Simulation summary

According to LDA, calcium-doped HfO$_{2}$ in the polar Pca2_1 phase, Ca on 6.25% of cation sites with compensating V_O on 3.12% of O sites ((001) film at 0% biaxial strain, one quasi-random Hf30Ca2O62 cell, uniform polarization reversal through the tetragonal structure) (remark: not checked against measurements; the tetragonal structure is distorted) has a ΔE$_{sw}$ (switching barrier) of 56.6 meV per formula unit, a relative energy of the reversed state (initial state = 0, dopants not redistributed) of 38.9 meV per formula unit and a P$_{s}$ along c (ΔP/2) of 47.1 μC/cm2.